{"compound": "InGaZnO4 (R3m) with Re on 11.1% of the Zn sites (1.4×10²¹ cm⁻³)", "system": "crystal with Ga and Zn in separate layers, periodic array of neutral dopants, at the undoped r2SCAN lattice, second-lowest competing form, site symmetry m", "method": "DFT (r2SCAN)", "remark": "not checked against measurements", "energy relative to the preferred form with site symmetry 1 [eV]": 0.24, "mean nearest-neighbor distance of Re [Å]": 2.035, "shortest nearest-neighbor distance of Re [Å]": 1.965, "longest nearest-neighbor distance of Re [Å]": 2.157, "displacement of Re from the lattice site [Å]": 0.16}